First-principles data

MoTaS2Te2 [P3m1]
functional: LAK
remark: doubtful: it includes the strain energy of another functional's geometry
formation energy: -0.61 eV per atom

NiPd2PtSi4 [P4mm], (001) in-plane biaxial strain of -2.4%
functional: PBEsol
energy relative to the unstrained cell: 15.11 meV/atom
mean in-plane stress, positive in tension: -7.494 GPa

ReSSe, sheet
functional: PBE
density of states within about 0.2 eV of the Fermi level: 0.727 states/eV per atom

Hf4CuLiS8 [F-43m]
functional: PBE
formation energy: -1.44 eV per atom

MgCaSi [Pnma], (001) in-plane biaxial strain of -2.25%
functional: PBEsol
longest distance from Ca to its first shell of neighbours: 3.390 Å
strain normal to the (001) plane: 1.504 %

vacancy-ordered double perovskite Cs2TeI6, +1.2% shear deformation between [110] and [001]
functional: r²SCAN+D4
calculated smallest direct gap: 1.776 eV

AlCuTi2 [P4/mmm], (001) in-plane biaxial strain of -0.5%
functional: r2SCAN
volume: 15.0 Å³ per atom

Ge3Si3N8 [R3], (0001) in-plane biaxial strain of -1%
functional: PBE
mean electron effective mass: 0.35 electron masses